Np2CmO6 in No. 164 was studied in r2SCAN, where its calculated whole band gap of the insulating spin equals 3.44 eV.